{"compound": "amorphous In-Ga-Zn oxide (In:Ga:Zn = 1:3:6)", "system": "Ga atom (bonded to 4 O; 3.41 Å from the defect) at an O vacancy holding two H (charge 0; as two H on metals; the missing O was bonded to 3 In and 1 Zn; nearest metals Zn at 2.3 Å, In at 2.3 Å, In at 2.4 Å, In at 2.5 Å and In at 3.0 Å)", "method": "LAK on r2SCAN geometries", "remark": "such values missed their lab check; a learned potential made the glass", "C_Q (e²qQ/h) of ⁷¹Ga [MHz]": -19.2}
{"compound": "amorphous oxide of Ga and Zn in the atomic ratio 5:1", "system": "Ga atom (bonded to 4 O; 2.62 Å from the defect) (the higher in coupling of 2 such) at interstitial H (charge -1; as H on metal; nearest metals Zn at 1.7 Å, Ga at 1.7 Å, Ga at 2.6 Å, Ga at 2.6 Å and Ga at 3.3 Å)", "method": "HSE06 on r2SCAN geometries", "remark": "such values missed their lab check; a learned potential made the glass; usually not the lowest form at this charge; the sign means little, as η is near 1", "C_Q (e²qQ/h) of ⁷¹Ga [MHz]": 12.8}
{"compound": "interstitial O2 in amorphous In-Ga-O (In:Ga = 1:2)", "system": "mean over sites beside voids", "method": "r2SCAN + transition-state theory", "remark": "a learned potential made the glass; not checked against measurements; it may sooner change its charge at most sites; a lower hop is often missed; one hop doesn't show how mobile it is", "log10 rate of the lowest-barrier O2 diffusion hop, in s⁻¹, charge state 0, T = 100 °C": -9.2, "log10 rate of the lowest-barrier O2 diffusion hop, in s⁻¹, charge state 0, T = 250 °C": -3.0, "log10 rate of the lowest-barrier O2 diffusion hop, in s⁻¹, charge state 0, T = 400 °C": 0.4}
{"compound": "LiRh3", "space_group": "#44", "method": "r2SCAN with spin–orbit coupling + Boltzmann transport", "remark": "the same calculation in r2SCAN missed its lab check", "ρ_ph along the a axis at 373 K [μΩ·cm]": 9.84, "ρ_ph along the b axis at 373 K [μΩ·cm]": 25.3, "electron-phonon resistivity at 373 K along [001] [μΩ·cm]": 16.2, "phonon-limited electrical resistivity at 373 K, averaged over directions [μΩ·cm]": 14.8}
{"compound": "supported Cu_3 cluster on the θ-TaN(0001) surface with a complete NH layer in the next N positions", "system": "unreacted on the surface", "method": "GGA-PBEsol", "remark": "the same calculation in r2SCAN+rVV10 missed its lab check; rests on an intact structure that is metastable against reacting with the surface; an idealized termination", "heaped or upright minus flat-lying energy difference [eV]": -1.00}
{"compound": "cubic BN (F-43m) with Mg/(Mg+B) = 6.25% (5.3×10²¹ cm⁻³)", "system": "neutral dopants in a periodic supercell, undoped r2SCAN lattice parameters, without SOC", "method": "LAK on r2SCAN geometries", "remark": "not checked against measurements", "change in VBM energy due to doping, with the host atom cores as reference [eV]": 0.351, "spectral weight retained by the valence band edge [%]": 74, "fraction of the valence band edge state on magnesium [%]": 2.8, "doping-induced conduction band edge shift (aligned at the host cores) [eV]": 0.044, "CBM spectral weight [%]": 95, "Mg contribution to the conduction band minimum [%]": 4.6}
{"compound": "bixbyite indium sesquioxide", "space_group": "#206", "system": "defect pair of Mo incorporated on the In sublattice and an interstitial H atom, In site with O coordination number 6 and average bond distance 2.19 Å, supercell moment 1 μB for charge +3, 2 μB for charge +2", "method": "HSE06 + one-dimensional multiphonon theory", "remark": "the pair isn't bound at some charges; from an extrapolated curve; such values missed their lab check badly, and real capture can be far faster", "σ_n (direct multiphonon, 300 K, q = +3) [cm²]": 1.4e-14, "σ_n (direct multiphonon, 150 K, q = +3) [cm²]": 1.9e-14, "σ_n (direct multiphonon, 450 K, q = +3) [cm²]": 1.2e-14, "electron capture coefficient C_n at 300 K by direct multiphonon capture, initial charge state +3 [cm³/s]": 3.5e-07, "activation energy of the electron capture cross-section near 300 K, charge state +3 [eV]": -0.01}
{"compound": "corundum (aluminium oxide)", "system": "defect pair of Ge incorporated on the Al sublattice and La incorporated on the Al sublattice, charge +2, spin 1/2, about C1 symmetry, nucleus: O with 4 Al at 1.88 to 2.24 Å and 1 O at 2.09 Å, with the most spin", "method": "r2SCAN on HSE06 geometries", "e²qQ/h for ¹⁷O [MHz]": -7.23, "Voronoi spin population of the atom [electrons]": 0.469}
{"compound": "gaseous RuF4", "system": "name: ruthenium tetrafluoride", "method": "binary-encounter-Bethe (BEB) theory on G0W0 levels//ωB97X-D3(BJ)", "remark": "not checked against measurements", "peak electron-impact TICS [Å²]": 9.33, "electron energy at which the ionization cross section peaks [eV]": 113}
{"compound": "hydroxylated monoclinic ZrO2(-111) surface (4.5 bridging OH/nm²)", "system": "C atom (in C7H12NZr; bonded to 3 H and N; one of 2 alike) of the adsorbed product of the step O-Zr(C5H5)(NMe2)2* → O-ZrH(C5H5)(NMe2)* + MeN=CH2 (earlier: ZrCp(NMe2)3 binds at O-H and loses NMe2 as HNMe2), at a coverage of 0.75/nm²", "method": "PBEsol ΔSCF on r2SCAN+rVV10 geometries", "remark": "its lab check passed, but had no case like this; the product may have lower forms", "E_B(C 1s) (adsorbate-free surface E_vac = 0, calibrated to one experimental line) [eV]": 290.02}
{"compound": "WO3 in non-crystalline form", "system": "reaction W-O + H2 → W-H + H-O of one molecule with one W-O bond, at a representative 1.69 Å bond between W and O, attacked W bonded to 5 O, the O that leaves bonded to 1 W", "method": "r2SCAN on r2SCAN+rVV10 geometries", "remark": "barely checked against measurements; a learned potential made the glass; its cells are open ones, with large voids; probably about 0.2 eV too low, to judge by coupled cluster on molecules; the search is unsure in glasses with a metal; reducing the cations instead may be far more favourable; the attacked bond doesn't fully break", "reaction barrier measured from the free molecule and the empty glass [eV]": 1.85, "activation energy E_a from the lowest-energy pre-reaction state at the bond [eV]": 1.82}
{"compound": "vacant N site near the boundary between SiO2 and GaN(1-100)", "system": "d = 1.7 Å from interface 1 into GaN, NN: 4 Ga", "method": "HISS", "remark": "one site in one model; shallow levels aren't counted; the defect moves or rebonds away from this site; includes a wider rearrangement of the stack; its rebonding leaves an atom further out short of a bond", "thermodynamically stable charge state for E_F at the GaN valence band maximum [e]": 3, "stable defect charge state at E_F = E_C of GaN [e]": -1}
{"compound": "gaseous GaH(OtBu)", "system": "name: (tert-butoxo)hydridogallium", "method": "G0W0@ωB97X-D3(BJ)//ωB97X-D3(BJ)", "remark": "not checked against measurements", "binding energy of occupied level 19, counted from the highest, with levels of like energy grouped [eV]": 26.1, "binding energy of occupied level 20, counted from the highest, with levels of like energy grouped [eV]": 26.3, "binding energy of occupied level 21, counted from the highest, with levels of like energy grouped [eV]": 30.1}
{"compound": "gaseous Cu(NMe2)2", "system": "name: bis(dimethylamido)copper", "method": "binary-encounter-Bethe (BEB) theory on G0W0 levels//ωB97X-D3(BJ)", "remark": "not checked against measurements", "total EI cross section (50 eV) [Å²]": 20.1, "total EI cross section (70 eV) [Å²]": 21.5, "total EI cross section (100 eV) [Å²]": 21.3, "total EI cross section (200 eV) [Å²]": 17.7, "total EI cross section (500 eV) [Å²]": 11.0, "total EI cross section (1000 eV) [Å²]": 6.87}
{"compound": "amorphous InGaZnO4 with 6.9 OH per nm²", "system": "Hf atom (in C4H13HfN2O; bonded to O and 2 N, and to 2 O of the surface) of the adsorbed product of the step O-Hf(NMe2)3* + H2O → O-Hf(NMe2)2(OH)* + HNMe2 (earlier: Hf(NMe2)4 binds at O-H and loses NMe2 as HNMe2), coverage 0.86 per nm²", "method": "r2SCAN on r2SCAN+rVV10 geometries", "remark": "one small patch, and a learned potential made the glass; the surface is metastable, as it has a lower form; the product may have lower forms", "Q_Bader of Hf (ground state) [e]": 2.50, "net Bader charge of the core-ionized hafnium atom, core-hole charge included [e]": 2.57, "Bader electrons gained by the adsorbate upon core-hole creation (overestimates the charge transfer)": 0.37}
{"compound": "gas-phase oxidative addition IrCp + H2O → IrHCp(OH)", "method": "ωB97M-V//ωB97X-D3(BJ)", "Eckart tunnelling correction κ at 100 °C for the highest transition state in the singlet channel": 1, "Eckart tunnelling correction κ at 200 °C for the highest transition state in the singlet channel": 1, "Eckart tunnelling correction κ at 300 °C for the highest transition state in the singlet channel": 1, "Eckart tunnelling correction κ at 400 °C for the highest transition state in the singlet channel": 1}